Calculated properties

Q: What does r2SCAN+rVV10 give for a substrate-free HfO₂ film 8 cation layers thick, cut parallel to the (101) plane of the non-polar Pbcn crystal (indexed on a 4.9 × 5.7 × 5.2 Å cell, with 2 H2O taken up on each face per 41 Å² cell) (remark: not checked against measurements)?
A: The mean bond length of O bound to 3 cations (at the surface) is 2.14 Å, the mean Bader charge of O bound to 3 cations (at the surface) is -1.32 e, the mean bond length of OH bound to 1 cation (at the surface) is 1.98 Å, the mean Bader charge of OH bound to 1 cation (at the surface) is -0.66 e, the mean bond length of OH bound to 2 cations (at the surface) is 2.18 Å and the mean Bader charge of OH bound to 2 cations (at the surface) is -0.70 e.

Task: estimate the harmonic transition-state theory on optB88-vdW//rev-vdW-DF2 result for the reaction SiH3CH3* → CH3* + SiH3* on Si-terminated CoSi2(111) precovered with 3.4 acac per nm² (1.49 nm² cell, acac: acetylacetonate) (remark: the same calculation in rev-vdW-DF2 missed its lab check on clean surfaces' barriers; the surface itself rearranges; the layer has a lower arrangement that the search missed; the layer rearranges into a higher form than its reference, and a lower one may exist; the barrier may be too low, as DFT didn't follow the whole path; the reactant is unbound in this method, so this means little).
Answer: log10 of the forward rate constant in s⁻¹ (200 °C) -5.6, log10 of the forward rate constant in s⁻¹ (300 °C) -2.5 and log10 of the forward rate constant in s⁻¹ (400 °C) -0.4

Q: What does r2SCAN + transition-state theory with a kT/h prefactor give for a Ga dangling bond with two As and one O back-bond near the Al₂O₃/cation-terminated In₀.₅Ga₀.₅As(001) interface (0.5 Å into the In0.5Ga0.5As from interface 1, the upper cation-terminated (001) face of In0.5Ga0.5As against Al2O3, total charge 0, reaction: Ga-H + H′2 → Ga-H′ + HH′) (remark: one path at one site in one model; not checked against measurements)?
A: The log10 of the zero-point-corrected forward rate per second (at 125 °C) is -4.1, the log10 of the zero-point-corrected forward rate per second (at 400 °C) is 3.1, the log10 of the zero-point-corrected reverse rate per second (at 125 °C) is -3.9 and the log10 of the zero-point-corrected reverse rate per second (at 400 °C) is 3.2.

Task: estimate the DD-r2SCAN result for zirconium-site niobium complexed with a vacancy on the oxygen sublattice in m-zirconium dioxide (in its lowest form at each charge) (remark: not checked against measurements).
Answer: relaxation volume (charge 0) -3.2 Å³